Relaxed structures from a DFT study of an extra B atom in amorphous Ti35Al15N50

They can include metastable forms, forms that only their symmetry keeps from distorting, and reference structures, such as a clean host or a free molecule. Many lattices were held, and may come from another functional. Learned potentials proposed many of the starting structures, and made any amorphous part.

A cell of the glass after its guest was taken out (18 Al, 60 N and 42 Ti atoms), relaxed in r2SCAN:
120
Lattice="10.8072 0.0812 0.0306 0.0777 10.971 -0.2084 0.0383 -0.2111 11.323" pbc="T T T"
Al 3.498 6.944 -0.067
N 5.016 0.443 0.034
Ti 5.731 5.028 0.04
Ti 9.93 4.145 0.097
N 7.916 4.772 0.323
N 0.718 0.77 0.409
Ti 9.455 1.4 0.789
N 5.296 7.117 0.807
N 7.359 1.89 0.93
N 3.201 9.715 0.943
Ti 5.455 2.326 0.968
Al 2.34 4.68 1.082
N 0.33 8.885 1.132
Ti 9.215 9.517 1.108
N 10.532 6.115 1.411
Al 1.529 10.435 1.358
Ti 8.625 6.45 1.483
Ti 4.634 10.7 1.533
N 9.808 3.046 1.896
N 5.536 4.229 1.886
Ti 7.701 3.664 2.021
Ti 6.256 8.403 1.98
N 2.783 6.244 2.224
Ti 1.113 7.281 2.303
N 9.255 0.168 2.425
N 4.305 1.571 2.445
N 8.224 8.309 2.409
Ti 4.787 6.003 2.531
N 2.056 3.689 2.641
Ti 10.365 4.595 2.939
N 5.967 10.127 3.008
Al 2.51 1.977 3.068
N 1.475 0.415 3.336
N 8.53 5.408 3.308
Ti 7.976 10.213 3.393
Ti 4.836 3.341 3.502
Ti 9.506 1.886 3.635
N 5.775 7.322 3.727
Al 2.507 5.05 3.853
Ti 7.817 7.223 4.074
N 1.211 8.221 4.056
Ti 0.365 10.207 4.129
Ti 5.122 0.717 4.298
N 4.334 5.055 4.295
N 10.287 3.461 4.583
N 3.512 2.208 4.717
Al 7.033 2.417 4.749
Ti 5.681 9.031 4.791
N 3.999 10.144 4.924
Al 0.439 6.744 4.991
N 7.802 9.107 5.006
N 9.614 0.369 5.081
Ti 8.515 4.599 5.169
Ti 2.565 0.565 5.335
Al 5.402 6.134 5.33
N 1.713 5.349 5.524
Ti 2.505 8.868 5.457
N 7.241 6.1 5.829
Al 0.425 4.019 6.005
N 1.164 10.28 5.982
N 6.08 1.221 6.123
Ti 7.99 -0.005 6.182
N 10.183 7.636 6.344
Ti 4.404 2.554 6.46
Ti 7.934 8.038 6.721
Ti 4.847 10.806 6.716
Ti 10.641 1.065 6.831
N 9.719 4.867 6.83
N 5.888 8.888 6.896
N 4.654 6.235 7.013
N 3.142 1.08 7.148
Al 2.919 5.427 7.083
N 0.647 2.718 7.326
N 2.743 8.465 7.31
N 8.856 1.669 7.387
Ti 10.504 9.266 7.4
Ti 7.013 2.187 7.721
N 8.556 9.765 7.743
N 3.519 3.78 7.797
Ti 6.689 5.5 7.762
Al 4.469 7.909 7.809
Ti 10.277 6.342 7.918
Ti 2.273 10.411 7.906
Al 2.274 2.403 8.087
N 1.564 5.931 8.268
N 8.261 6.875 8.33
Ti 9.593 3.44 8.389
Ti 6.623 9.99 8.405
N 0.199 0.059 8.555
N 7.661 3.909 8.622
N 4.477 10.407 8.659
Ti 9.005 0.597 9.137
Ti 1.893 7.807 9.088
N 10.704 8.242 9.194
N 6.972 0.946 9.41
Ti 8.715 8.56 9.535
Ti 4.899 1.154 9.671
Al 3.891 3.68 9.678
N 10.15 5.149 9.666
N 6.227 5.898 9.651
N 2.068 9.696 9.738
N 2.925 2.008 9.798
N 4.102 7.838 9.756
Al 1.253 5.157 9.918
Ti 8.228 5.723 9.989
N 6.784 9.057 10.063
Al 0.399 10.305 10.119
N 9.582 2.331 10.217
Ti 7.538 2.762 10.427
N 5.481 3.042 10.443
Al 5.835 7.534 10.382
Al 3.784 9.665 10.36
N 9.277 10.369 10.67
Al 1.516 1.989 10.929
N 1.731 6.738 10.877
N 3.674 4.881 11.05
Ti 10.713 7.347 11.134
N 8.664 7.353 11.145
Ti 7.076 -0.073 11.178
N 1.187 3.76 11.156

A cell of the glass after its guest was taken out (18 Al, 60 N and 42 Ti atoms), relaxed in r2SCAN:
120
Lattice="10.8072 0.0812 0.0306 0.0777 10.971 -0.2084 0.0383 -0.2111 11.323" pbc="T T T"
N 9.115 7.568 -0.093
N 4.981 0.389 0.028
Ti 9.826 3.996 0.042
N 1.039 4.06 -0.018
N 3.655 5.018 -0.045
Ti 5.612 5.016 0.011
N 7.851 4.653 0.215
N 1.203 6.708 0.255
N 0.717 0.921 0.5
Ti 9.332 1.353 0.792
N 5.649 6.992 0.819
N 7.294 1.851 0.935
Ti 5.412 2.308 0.945
N 3.146 9.795 1.049
Al 2.227 5.093 1.105
Ti 9.251 9.51 1.159
N 0.399 9.152 1.437
Al 1.55 10.656 1.462
Ti 4.62 10.73 1.552
Ti 9.245 6.615 1.749
N 9.737 2.98 1.874
N 5.618 4.211 1.88
Ti 6.344 8.4 1.921
Ti 7.692 3.696 1.951
Ti 1.385 7.568 2.242
N 9.199 0.199 2.446
N 4.25 1.632 2.438
Ti 4.817 6.046 2.448
N 8.299 8.295 2.433
N 2.905 6.349 2.489
N 1.856 3.869 2.699
Ti 10.596 4.353 2.901
N 10.849 6.438 3.021
N 5.954 10.151 2.995
Al 2.49 2.165 3.103
N 8.463 5.378 3.151
N 1.449 0.616 3.402
Ti 7.961 10.217 3.406
Ti 4.944 3.371 3.506
Ti 9.427 1.805 3.618
N 5.732 7.357 3.703
Al 2.577 5.117 3.936
Ti 7.72 7.207 4.025
N 1.293 8.384 4.115
Ti 0.38 10.254 4.075
Ti 5.082 0.752 4.291
N 4.395 5.005 4.34
N 10.223 3.45 4.565
N 3.526 2.312 4.724
Al 7.042 2.37 4.763
Al 0.381 6.892 4.837
Ti 5.633 9.077 4.754
Ti 8.468 4.522 4.907
N 3.98 10.252 4.928
N 7.746 9.062 4.992
N 9.575 0.278 5.076
Ti 2.542 0.69 5.355
Al 5.385 6.134 5.375
N 1.536 5.412 5.511
Ti 2.523 8.993 5.469
N 7.245 6.133 5.729
Al 0.262 4.045 6.008
N 1.155 10.379 5.958
N 6.042 1.233 6.098
Ti 7.942 -0.055 6.206
N 10.081 7.586 6.25
Ti 4.453 2.6 6.453
Ti 7.985 8.007 6.682
Ti 10.606 1.065 6.8
N 9.488 4.802 6.807
N 5.801 8.925 6.849
Ti 4.809 10.875 6.754
N 4.343 6.345 6.926
Al 2.65 5.495 7.084
N 3.111 1.194 7.175
N 0.626 2.764 7.301
N 2.564 8.503 7.31
Ti 10.514 9.256 7.333
N 8.822 1.586 7.376
Ti 7.651 5.236 7.488
Ti 6.959 2.105 7.718
Al 4.383 8.04 7.729
N 8.523 9.704 7.734
Ti 2.249 10.478 7.927
N 3.525 3.939 7.974
Ti 10.267 6.388 7.952
Al 2.244 2.498 8.115
Al 5.098 5.044 8.076
N 8.332 6.861 8.38
Ti 6.594 9.882 8.428
N 0.185 0.075 8.533
Ti 9.588 3.314 8.461
N 1.502 5.895 8.479
N 7.689 3.695 8.699
N 4.277 10.387 8.668
Ti 2.076 7.746 9.008
N 10.714 8.148 8.953
Ti 8.943 0.436 9.075
N 6.922 0.832 9.416
N 6.122 5.789 9.476
Ti 8.763 8.519 9.52
N 10.021 4.991 9.637
N 3.997 7.873 9.604
Ti 4.868 1.095 9.67
N 2.782 1.987 9.83
N 1.824 9.496 9.944
Al 3.696 3.595 9.954
Al 0.976 5.271 10.141
N 6.775 8.889 10.083
Al 0.44 10.653 10.136
N 9.521 2.202 10.235
Ti 8.3 5.805 10.158
Al 5.61 7.39 10.337
Ti 7.463 2.61 10.383
N 5.412 2.963 10.397
Al 3.626 9.581 10.447
N 9.386 10.272 10.661
Ti 0.301 7.988 10.971
Ti 7.1 10.776 10.983
Al 1.528 2.134 11.103

A cell of the glass with one added B atom (18 Al, 1 B, 60 N and 42 Ti atoms), relaxed in r2SCAN:
121
Lattice="10.8903 0.0109 0.2212 0.0112 11.0029 0.2859 0.2182 0.2898 10.8402" pbc="T T T"
N 10.142 3.917 0.335
N 3.001 0.068 0.463
Ti 8.41 2.981 0.499
Ti 5.233 2.296 0.649
Ti 1.223 7.553 0.608
Ti 4.442 9.873 0.637
N 4.585 4.512 0.795
Ti 7.112 7.099 0.756
N 0.237 9.364 0.841
N 0.053 6.176 0.952
Ti 4.329 6.673 1.222
Ti 10.256 0.131 1.285
N 6.917 9.082 1.333
N 1.851 3.823 1.364
Ti 7.39 0.468 1.7
Ti 0.14 2.823 1.71
Ti 8.942 8.865 1.672
N 6.861 2.526 1.828
N 9.261 1.715 2.023
Ti 9.349 5.273 1.98
Ti 6.495 4.611 2.128
N 4.159 8.523 2.067
Al 2.591 0.732 2.181
N 4.007 1.947 2.252
Ti 3.577 3.927 2.453
Ti 1.235 5.438 2.51
N 5.982 6.652 2.555
N 9.16 7.36 2.939
Al 5.88 8.781 2.861
N 0.889 1.197 2.952
N 1.402 7.457 3.009
N 8.769 10.322 3.036
Ti 8.38 2.9 3.32
Ti 5.666 2.169 3.394
N 10.613 4.186 3.385
Al 2.865 8.527 3.378
N 6.046 10.882 3.457
Ti 9.861 0.595 3.792
N 5.13 4.062 3.835
Ti 7.509 6.741 3.797
N 2.881 10.361 3.841
N 8.06 4.855 3.928
N 2.675 5.016 3.881
Al 10.651 7.947 4.033
Ti 4.665 6.008 4.105
N 6.822 8.503 4.524
Al 7.482 10.2 4.481
Al 4.495 11.026 4.468
Ti 0.411 2.664 4.671
N 7.183 2.239 4.774
N 10.749 9.655 4.784
Al 1.324 10.77 4.82
Al 9.801 5.011 4.873
N 3.509 7.607 4.962
Ti 1.906 6.307 5.098
Ti 6.572 4.134 5.302
Ti 3.426 3.846 5.449
N 10.643 6.6 5.393
N 6.064 6.075 5.707
N 10.634 0.955 5.792
N 1.999 2.525 5.863
Ti 5.944 1.376 6.039
Ti 8.757 2.15 6.069
N 8.133 10.837 6.096
N 10.213 3.782 6.207
Al 6.619 7.811 6.21
Ti 3.495 9.083 6.328
Al 9.887 10.141 6.348
N 4.752 10.667 6.295
N 4.852 2.979 6.6
N 2.042 10.5 6.597
Ti 3.431 1.236 6.656
N 2.666 5.267 6.786
Ti 4.21 6.504 6.792
N 7.71 3.86 7.04
Ti 1.082 4.06 7.137
Al 9.99 6.989 7.075
Ti 0.985 1.103 7.218
N 8.07 7.174 7.267
N 5.225 8.295 7.34
Al 7.853 0.234 7.649
Ti 6.986 5.562 7.717
N 2.693 7.85 7.66
N 10.121 8.825 7.666
N 5.979 0.871 7.996
Ti 1.161 9.189 7.957
Al 5.542 10.002 8.055
Ti 3.997 3.98 8.203
Ti 9.417 3.997 8.225
N 10.695 5.705 8.339
Ti 6.816 2.621 8.441
N 2.748 1.285 8.512
N 10.979 2.75 8.508
N 5.086 5.607 8.485
Al 8.417 8.377 8.625
Ti 1.825 6.425 8.681
N 7.279 9.746 8.843
N 0.361 10.81 8.867
Ti 4.384 7.808 9.249
N 2.261 4.369 9.278
Ti 4.519 1.081 9.395
Ti 9.87 1.292 9.406
N 8.411 2.611 9.511
N 0.709 7.857 9.525
N 5.173 3.027 9.551
N 7.821 5.295 9.605
N 4.427 9.787 9.599
Al 0.843 3.361 9.926
Ti 1.779 0.356 10.001
Al 5.91 5.345 10.179
Ti 10.433 9.403 10.184
Ti 10.137 6.38 10.293
N 8.934 8.031 10.432
N 3.033 6.889 10.473
N 5.782 7.292 10.519
Al 7.33 10.385 10.579
N 0.679 1.7 10.78
N 6.034 0.648 10.949
Al 2.973 5.019 10.874
B 7.944 5.346 11.092
N 9.038 10.976 11.065

A cell of the glass with one added B atom (18 Al, 1 B, 60 N and 42 Ti atoms), relaxed in r2SCAN:
121
Lattice="10.8903 0.0109 0.2212 0.0112 11.0029 0.2859 0.2182 0.2898 10.8402" pbc="T T T"
N 3.014 0.089 0.445
N 10.175 3.934 0.355
Ti 8.374 3.148 0.475
N 7.768 5.09 0.512
Ti 7.106 6.998 0.64
Ti 1.241 7.551 0.6
Ti 4.449 9.88 0.619
Ti 5.189 2.26 0.673
N 4.6 4.48 0.808
N 0.24 9.358 0.832
N 0.07 6.176 0.943
Ti 4.36 6.634 1.178
Ti 10.256 0.123 1.283
N 6.921 8.996 1.262
N 1.858 3.794 1.359
Ti 7.421 0.521 1.672
Ti 0.136 2.806 1.713
Ti 8.914 8.832 1.659
N 6.856 2.551 1.785
N 9.257 1.715 2.004
Ti 9.4 5.282 2.01
N 4.166 8.504 2.031
Al 2.584 0.719 2.174
Ti 6.494 4.597 2.229
N 4 1.921 2.277
Ti 3.562 3.903 2.459
Ti 1.252 5.445 2.486
N 6.007 6.634 2.511
Al 5.896 8.76 2.807
N 0.879 1.179 2.945
N 9.181 7.362 2.944
N 1.411 7.462 2.992
N 8.761 10.317 3.008
Ti 8.376 2.897 3.31
Ti 5.675 2.172 3.391
N 10.619 4.191 3.382
Al 2.88 8.527 3.353
N 6.057 10.884 3.412
Ti 9.843 0.59 3.788
N 5.129 4.065 3.847
Ti 7.514 6.754 3.786
N 2.89 10.356 3.83
N 8.069 4.864 3.923
N 2.686 5.026 3.856
Al 10.664 7.955 4.022
Ti 4.665 6.017 4.079
Al 4.515 11.027 4.442
N 6.813 8.508 4.495
Al 7.47 10.208 4.459
Ti 0.409 2.667 4.656
N 7.181 2.253 4.783
N 10.746 9.659 4.774
Al 1.323 10.774 4.8
Al 9.811 5.018 4.867
N 3.508 7.617 4.942
Ti 1.904 6.313 5.063
Ti 6.594 4.169 5.288
Ti 3.424 3.845 5.409
N 10.659 6.604 5.382
N 6.044 6.088 5.671
N 10.619 0.96 5.786
N 1.995 2.509 5.824
Ti 5.932 1.409 6.057
Ti 8.761 2.169 6.07
N 8.13 10.841 6.081
N 10.211 3.79 6.194
Al 6.62 7.809 6.189
Ti 3.495 9.102 6.31
Al 9.879 10.141 6.337
N 4.756 10.683 6.284
Ti 3.405 1.233 6.628
N 4.823 2.974 6.583
N 2.037 10.51 6.581
N 2.642 5.274 6.747
Ti 4.187 6.511 6.748
N 7.707 3.883 7.052
Ti 1.076 4.061 7.119
Al 9.992 6.991 7.059
Ti 0.963 1.103 7.205
N 8.072 7.169 7.237
N 5.229 8.301 7.32
Al 7.852 0.259 7.647
N 2.702 7.858 7.65
N 10.121 8.823 7.654
Ti 6.964 5.572 7.77
Ti 1.155 9.191 7.94
N 5.995 0.896 8.007
Al 5.554 10.009 8.047
Ti 3.934 3.967 8.151
Ti 9.427 4.042 8.219
N 10.752 5.708 8.306
N 4.976 5.623 8.401
N 2.75 1.289 8.491
Ti 6.837 2.696 8.498
N 10.987 2.761 8.506
Al 8.418 8.359 8.608
Ti 1.818 6.427 8.666
N 7.298 9.75 8.827
N 0.364 10.809 8.867
Ti 4.381 7.796 9.219
N 2.243 4.382 9.268
Ti 4.528 1.116 9.371
Ti 9.887 1.319 9.423
N 8.451 2.629 9.513
N 0.714 7.855 9.509
N 5.102 3.071 9.563
N 4.441 9.772 9.594
B 7.866 5.256 9.842
Al 0.845 3.363 9.926
Ti 1.785 0.363 9.986
Al 5.713 5.079 10.026
Ti 10.439 9.394 10.18
Ti 10.158 6.33 10.264
N 8.953 7.993 10.414
N 3.036 6.88 10.459
N 5.762 7.211 10.464
Al 7.336 10.378 10.569
N 0.679 1.697 10.774
N 6.049 0.65 10.935
Al 2.941 5.018 10.873
N 9.039 10.977 11.063

A cell of the glass with one added B atom (18 Al, 1 B, 60 N and 42 Ti atoms), relaxed in r2SCAN:
121
Lattice="10.9604 0.0214 -0.0928 0.0251 11.1713 -0.1283 -0.0965 -0.1298 11.0848" pbc="T T T"
Ti 4.504 5.183 -0.083
Ti 4.229 10.916 0.125
N 0.033 9.836 0.175
N 3.28 3.456 0.316
Ti 7.288 6.42 0.503
Ti 7.01 0.452 0.553
N 10.842 1.302 0.606
Ti 1.935 1.885 0.637
Al 10.234 5.02 0.605
N 5.84 9.662 0.557
N 6.095 4.375 0.904
Ti 4.494 7.86 0.976
Ti 1.759 9.4 1.076
N 2.523 0.1 1.161
N 3.443 6.054 1.305
N 0.885 7.409 1.403
N 5.249 1.118 1.493
N 7.822 2.085 1.482
Al 9.693 2.486 1.49
N 9.111 6.314 1.462
N 8.391 10.647 1.628
Ti 10.381 10.991 1.568
Ti 7.168 9.072 1.848
N 6.247 7.277 2.145
N 10.393 4.041 2.211
Ti 3.123 4.125 2.217
Ti 6.241 2.864 2.37
N 3.423 8.623 2.521
N 1.891 2.537 2.564
Ti 2.26 6.928 2.63
Ti 10.24 7.417 2.639
Ti 5.822 5.465 2.826
Al 2.123 0.737 2.949
Al 9.038 5.065 2.934
N 0.882 10.441 2.973
Al 5.214 0.302 3.247
N 9.823 1.397 3.183
Ti 8.091 0.753 3.258
N 7.4 4.381 3.316
Al 0.784 3.706 3.499
N 4.55 3.881 3.456
N 6.263 9.86 3.48
N 9.158 8.679 3.59
N 2.019 5.2 3.709
Ti 5.048 8.245 3.752
Ti 2.462 9.454 3.935
N 3.532 0.324 4.045
N 6.369 1.658 4.111
N 10.078 6.075 4.094
N 1.067 8.097 4.319
N 5.003 6.396 4.528
Al 10.66 9.65 4.474
Al 7.765 9.394 4.651
Al 3.552 5.241 4.903
Al 10.268 1.66 4.958
N 8.375 11.07 5.026
Ti 4.942 2.84 5.134
Ti 7.436 3.619 5.112
Ti 0.875 6.364 5.108
N 0.426 3.155 5.228
N 3.884 9.186 5.373
Ti 9.114 7.073 5.557
N 0.085 0.043 5.75
Al 3.783 -0.054 5.835
N 8.135 5.347 5.844
Ti 6.947 0.965 5.977
N 8.861 2.421 6.004
Ti 6.395 6.209 5.964
N 7.109 8.136 5.956
N 2.588 6.329 6.184
N 9.715 8.974 6.211
N 3.562 3.832 6.283
Ti 9.831 4.391 6.34
Ti 1.867 2.749 6.45
Al 3.039 8.043 6.544
N 5.411 -0.009 6.674
N 6.322 2.748 6.738
N 10.696 6.363 6.742
Ti 9.518 10.979 6.82
N 2.575 0.922 6.91
Ti 5.587 9.206 6.895
Al 1.24 10.867 7.059
N 1.818 9.129 7.449
Al 2.577 5.066 7.468
Ti 0.063 8.286 7.635
N 5.976 5.587 7.732
Ti 8.236 8.629 7.773
Ti 8.094 2.491 7.918
Ti 5.136 3.71 7.911
N 1.237 3.812 7.883
N 4.295 8.095 7.954
N 9.181 4.269 8.21
N 6.697 9.748 8.475
Ti 5.529 0.414 8.712
N 9.574 1.332 8.72
N 9.762 9.809 8.665
Al 7.551 5.24 8.787
Ti 10.275 5.991 8.756
Al 4.771 6.54 8.753
Ti 2.789 1.068 8.925
N 4.324 2.196 8.9
Al 3.005 9.051 8.976
N 3.413 5.286 9.113
Ti 8.149 11.068 9.055
N 3.84 10.661 9.236
Ti 10.409 3.091 9.377
N 0.467 7.501 9.429
B 8.351 7.136 9.568
Ti 10.855 0.231 9.827
N 1.236 1.959 9.822
Ti 2.018 3.883 9.832
N 6.863 1.504 9.854
Ti 6.504 8.504 10.076
Al 9.97 8.533 10.081
N 0.487 4.946 10.428
N 5.458 6.819 10.459
N 2.851 8.441 10.735
Ti 1.619 6.736 10.782
Ti 4.772 2.219 10.867
Ti 7.356 3.149 10.885
N 9.239 3.465 10.886

A cell of the glass after its guest was taken out (18 Al, 60 N and 42 Ti atoms), relaxed in r2SCAN:
120
Lattice="10.9604 0.0214 -0.0928 0.0251 11.1713 -0.1283 -0.0965 -0.1298 11.0848" pbc="T T T"
Ti 4.562 5.188 -0.065
N 10.968 9.861 0.076
Ti 4.25 10.986 0.135
N 3.317 3.479 0.33
Ti 7.011 0.525 0.549
N 10.854 1.323 0.574
Ti 1.932 1.906 0.626
Al 10.271 4.971 0.62
Ti 7.256 6.447 0.583
N 5.833 9.719 0.566
N 6.203 4.523 0.928
Ti 4.547 7.862 1.013
N 2.514 0.101 1.116
Ti 1.739 9.395 1.058
N 9.141 6.299 1.385
N 0.929 7.397 1.435
N 5.25 1.167 1.493
N 7.821 2.142 1.494
Al 9.692 2.487 1.488
N 3.705 6.024 1.504
N 8.41 10.722 1.605
Ti 10.395 11.019 1.586
Ti 7.208 9.158 1.864
N 10.381 4.03 2.245
Ti 3.15 4.124 2.244
N 6.312 7.338 2.17
Ti 6.26 2.938 2.372
N 1.891 2.527 2.547
N 3.446 8.658 2.508
Ti 2.325 6.93 2.647
Ti 10.233 7.435 2.59
Ti 5.748 5.535 2.795
Al 2.141 0.733 2.922
Al 9.011 5.08 2.911
N 0.912 10.437 2.955
Al 5.231 0.346 3.245
N 9.853 1.384 3.173
Ti 8.094 0.778 3.26
N 7.364 4.429 3.333
Al 0.789 3.67 3.506
N 4.547 3.862 3.501
N 9.177 8.744 3.497
N 6.29 9.915 3.482
N 2.013 5.177 3.701
Ti 5.094 8.271 3.775
Ti 2.483 9.469 3.919
N 3.542 0.344 4.032
N 10.055 6.127 4.045
N 6.38 1.692 4.109
N 1.111 8.088 4.289
N 4.984 6.413 4.536
Al 10.688 9.616 4.465
Al 7.807 9.404 4.636
Al 3.554 5.226 4.914
Al 10.274 1.602 4.963
N 8.394 11.091 5.009
Ti 7.416 3.61 5.109
Ti 0.876 6.352 5.054
Ti 4.917 2.815 5.165
N 0.448 3.108 5.246
N 3.83 9.22 5.403
Ti 9.118 7.022 5.581
N 0.094 -0.015 5.762
Al 3.745 -0.014 5.83
N 8.154 5.304 5.848
N 7.064 8.148 5.887
Ti 6.953 0.965 5.977
N 8.854 2.407 5.979
Ti 6.403 6.2 5.96
N 2.577 6.326 6.155
N 9.71 8.919 6.161
N 3.558 3.836 6.327
Ti 9.834 4.292 6.308
Ti 1.845 2.768 6.525
Al 2.973 8.041 6.548
N 5.379 0.027 6.653
N 10.74 6.314 6.688
N 6.324 2.748 6.752
Ti 5.513 9.228 6.843
Ti 9.493 10.93 6.804
N 2.528 0.91 6.93
Al 1.22 10.814 7.1
Al 2.606 5.109 7.477
N 1.72 9.042 7.536
Ti 10.895 8.264 7.643
Ti 8.134 8.697 7.645
N 6.038 5.617 7.748
Ti 8.103 2.458 7.931
Ti 5.154 3.726 7.942
N 1.133 3.993 7.9
N 4.263 8.079 7.923
N 9.23 4.178 8.207
N 6.633 9.74 8.442
Ti 10.644 5.604 8.569
N 9.718 9.741 8.621
Ti 5.529 0.413 8.697
N 9.575 1.264 8.72
Al 7.645 5.251 8.772
Al 4.824 6.569 8.761
Ti 2.797 1.016 8.94
N 4.29 2.202 8.872
Al 3.01 9.016 8.989
Ti 8.125 11.034 9.047
N 3.497 5.267 9.108
N 3.859 10.611 9.26
Ti 10.425 2.98 9.427
N -0.063 7.354 9.562
Ti 10.867 0.185 9.842
N 6.884 1.522 9.835
N 1.269 1.956 9.772
Ti 2.091 3.865 9.825
Ti 6.51 8.646 10.135
Al 9.638 8.645 10.213
N 5.547 6.88 10.448
N 0.601 4.864 10.516
Ti 1.399 6.813 10.717
N 2.735 8.299 10.684
Ti 4.777 2.221 10.826
Ti 7.356 3.232 10.847
N 9.262 3.443 10.899

A cell of the glass after its guest was taken out (18 Al, 60 N and 42 Ti atoms), relaxed in r2SCAN:
120
Lattice="10.9604 0.0214 -0.0928 0.0251 11.1713 -0.1283 -0.0965 -0.1298 11.0848" pbc="T T T"
Al 9.131 9.313 0.048
Ti 4.193 11.066 0.169
N 3.239 3.552 0.287
Ti 7.504 6.905 0.302
Ti 6.92 0.5 0.463
N 5.664 9.775 0.54
N 10.887 1.071 0.642
Ti 1.918 1.865 0.63
Al 10.361 4.888 0.589
N 6.003 4.148 0.731
N 10.857 9.129 0.774
Ti 4.593 7.876 0.99
N 2.496 0.05 1.189
N 9.138 6.169 1.231
N 8.451 10.616 1.308
Ti 1.877 9.322 1.374
N 5.188 1.236 1.493
N 7.874 2.063 1.464
Al 9.755 2.365 1.468
N 3.894 5.975 1.561
N 1.027 7.124 1.698
Ti 7.058 9.206 1.716
Ti 10.479 10.905 1.787
N 6.357 7.374 2.102
N 10.402 3.937 2.243
Ti 3.181 4.102 2.22
Ti 10.093 7.626 2.193
Ti 6.225 2.876 2.337
N 1.925 2.497 2.539
N 3.546 8.645 2.554
Ti 5.735 5.587 2.678
Ti 2.53 6.84 2.696
Al 9.062 5.105 2.833
Al 2.237 0.744 2.985
Ti 7.998 0.717 3.071
N 1.091 10.464 3.131
Al 5.248 0.373 3.222
N 9.827 1.184 3.229
N 7.36 4.463 3.173
N 4.588 3.814 3.441
N 6.4 10.049 3.392
Al 0.811 3.612 3.523
N 9.402 8.87 3.641
N 2.026 5.122 3.733
N 10.075 6.263 3.902
Ti 5.266 8.266 3.867
Ti 2.696 9.476 4.033
N 3.631 0.397 4.13
N 6.43 1.7 4.066
N 4.918 6.362 4.395
Al 7.838 9.408 4.488
Al -0.005 9.639 4.457
N 1.318 8.199 4.623
Al 3.536 5.198 4.932
Al 10.2 1.505 5.02
Ti 7.404 3.631 4.959
Ti 0.884 6.371 4.962
Ti 4.883 2.782 5.086
N 0.443 2.973 5.244
N 8.3 10.976 5.257
Ti 9.06 7.074 5.422
N 6.985 8.058 5.463
N 4.058 9.218 5.451
N 8.168 5.339 5.681
Ti 6.38 6.18 5.815
N -0.022 11.012 5.787
Al 3.813 -0.013 5.937
Ti 6.899 1.02 5.918
N 8.787 2.447 5.876
Ti 9.826 4.326 6.194
N 2.633 6.343 6.2
N 3.525 3.782 6.283
Ti 1.826 2.714 6.549
N 10.712 6.212 6.524
N 6.298 2.838 6.643
Al 3.109 8.063 6.556
N 5.446 0.029 6.72
N 9.455 8.732 6.764
Ti 5.754 9.174 6.796
Ti 9.324 10.708 6.814
N 2.499 0.858 6.969
Al 1.173 10.781 7.222
Ti 0.181 7.961 7.391
Al 2.608 5.076 7.46
N 1.839 9.039 7.524
N 6.047 5.616 7.632
Ti 8.078 2.558 7.796
Ti 5.086 3.734 7.866
N 1.106 4.018 7.906
N 4.421 8.156 8.027
N 9.17 4.238 8.088
N 6.986 9.751 8.248
Ti 10.616 5.601 8.501
N 9.529 1.345 8.603
Ti 8.659 8.451 8.63
Ti 5.516 0.49 8.699
Al 7.614 5.297 8.724
Al 4.859 6.52 8.703
N 4.269 2.229 8.868
Ti 2.815 1.005 9
N 3.599 5.155 9.025
Al 2.967 9 9.034
N 10.591 7.489 9.057
Ti 8.02 0.049 9.218
Ti 10.442 3.045 9.244
N 3.986 10.537 9.309
N 9.53 9.981 9.459
Ti 10.779 0.407 9.747
N 6.769 1.681 9.835
N 1.245 2.042 9.803
Ti 2.025 3.974 9.838
Ti 5.816 8.98 9.755
N 0.584 5.162 10.446
N 5.474 6.942 10.409
N 2.434 8.254 10.654
Ti 4.775 2.328 10.846
N 9.425 3.333 10.837
Ti 0.76 7.326 10.788
Ti 7.469 3.142 10.901
Ti 4.501 5.096 10.976
